CsBrF2 in Pnnm (at 6 GPa) was studied in HSE06+BSE, where its exciton binding energy (lowest direct state) equals 2.895 eV and its optical gap (lowest bright exciton) equals 3.845 eV.

Within HSE06+BSE, lutetium tantalate in P2/c (+2.4% uniaxial strain along [010], other dimensions held) (remark: doubtful) is found to have an exciton binding energy (lowest direct state) of 1.069 eV, an optical gap (lowest bright exciton) of 5.158 eV and an index of refraction at 589 nm (excitons included) of 2.174.

AlBN2 in Cm (+0.5% biaxial strain in the (100) plane) was studied in HSE06+BSE, where its exciton binding energy (lowest direct state) equals 0.383 eV, its optical gap (lowest bright exciton) equals 4.348 eV and its index of refraction at 589 nm (excitons included) equals 2.332.

Within HSE06+BSE, Ra2YBiO6 in C2/m is found to have an exciton binding energy (lowest direct state) of 0.712 eV and an index of refraction at 589 nm (excitons included) of 2.213.

K2CaMgF6 in Fm-3m was studied in HSE06+BSE, where its exciton binding energy (lowest direct state) equals 1.578 eV and its index of refraction at 589 nm (excitons included) equals 1.482.

CaHe2TiF6 in Fm-3m was studied in HSE06+BSE, where its exciton binding energy (lowest direct state) equals 3.688 eV, its optical gap (lowest bright exciton) equals 4.603 eV and its index of refraction at 589 nm (excitons included) equals 1.569.

Sr2ZrPbO6 in P2_1/c was studied in HSE06+BSE, where its exciton binding energy (lowest direct state) equals 0.566 eV and its index of refraction at 589 nm (excitons included) equals 2.239.

Experiment gives unstrained CaWO4 (I41/a) a refractive index of 1.92 (at 430 nm). scheelite calcium tungsten oxide (-1.5% uniaxial strain along [001]) was studied in HSE06+BSE, where its exciton binding energy (lowest direct state) equals 1.466 eV, its optical gap (lowest bright exciton) equals 4.652 eV and its index of refraction at 589 nm (excitons included) equals 2.023.